Na2PtH6 in Fm-3m, cubic, +2% biaxial strain in the (001) plane by rVV10 → calculated min. direct gap 4.141 eV
Ti2TaWAl8 in Imm2, +1.5% uniaxial strain along [100] by DFT (PBEsol) → volume per atom 15.5 Å3/atom
ordered Cs0.5K0.25Li0.25Cl in P4mm, tetragonal by DFT (PBEsol) → theoretical density 2.735 g cm⁻³, average nearest-neighbor distance ⟨dNN⟩ 2.830 Å, lattice parameter a 4.983 Å, unit-cell parameter c 11.10 Å, ⟨d⟩ from the K site to its 5 NNs 2.973 Å
Si (elemental silicon) in P63/mmc, hexagonal by DFT (PBEsol) → theoretical density 3.324 g cm⁻³, average nearest-neighbor distance ⟨dNN⟩ 2.673 Å, lattice parameter a 2.673 Å, unit-cell parameter c 9.069 Å, ⟨d⟩ from the Si site to its 12 NNs 2.708 Å [observed: Si (phase not stated): density 2.33 g/cm³ (p+ diffused layer)]
AgCu2Co2 in R3m, rhombohedral by DFT-LDA → total magnetic moment per atom 0.67 μB/atom
RbAgI2 in P-3m1, trigonal, at 1 GPa by PET-MAD-S 1.6 (machine-learned potential) → volume per atom 35.6 Å3/atom
Ti2TaMoSi4 in Pmm2, orthorhombic, +0.75% biaxial strain in the (001) plane by DFT-LDA → DOS within ~0.2 eV of EF 0.486 states/eV per atom
Ag3Zn in Pm-3m, cubic, on the lattice of Pt3Zn by AM05 → DOS within ~0.2 eV of EF 0.259 states/eV per atom, mean Fermi velocity ⟨vF⟩ 12.15 10⁵ m/s
ZrTi3O8 in P2/m by SevenNet-0 (machine-learned potential) → volume per atom 11.3 Å3/atom
gamma-cuprous iodide in F-43m, cubic by PBE+U → conduction-band effective mass 0.18 m_0 [observed: electron mass 0.3 m_e (γ, zincblende)]
TiSiC2 in P3m1, P3m1 order with 12% unlike pairs by DFT (PBEsol) (remark: doubtful: it includes the strain energy of another functional's geometry) → total energy with respect to the P63mc-ordered phase -80.54 meV/atom
La2RuAlO6 in P4/mmm, at 3 GPa by RPBE+U → DOS within ~0.2 eV of EF 0.289 states/eV per atom, spin polarization ratio near the Fermi energy -24.82 %, largest single-site spin moment (m_max) 0.503 Bohr magnetons